According to PBE+D3(BJ), As substituting for S (site 2 of 3) in HfSnS3Se (P3m1) (1 in 12) (remark: doubtful) has a net spin moment of the cell of 0.218 μB and a largest spin moment on one atom of 0.030 μB.

At the r2SCAN level, a neutral Al vacancy (VAl) (site 3 of 4) in Al9CuAg2 (P4/mmm, No. 123) (24-atom cell) shows a mean outward shift of the defect site's first shell of neighbours of -0.058 Å and a largest shift of a host atom of 0.227 Å.